- α-AlF3(01-12) at its fivefold site, reaction Al(C2H5)2* + F* → Al vacancy + AlF(C2H5)2(g) at a top Al atom (originally bonded to 5 F), 1.92 nm² cell: rev-vdW-DF2//r2SCAN+rVV10 (remark: not checked against measurements) energy to desorb the etch product 2.42 eV
- amorphous Al2O3 with 7.2 F/nm², reaction AlBr* + 2 F* → Al vacancy + AlF2Br(g) at a top Al atom (originally bonded to 2 O and 2 F), surface area of 1.11 nm² per cell: r2SCAN+rVV10 (remark: not checked against measurements; one patch of a glass that a learned potential made; the surface is metastable, as it has a lower form) energy to desorb the etch product 3.29 eV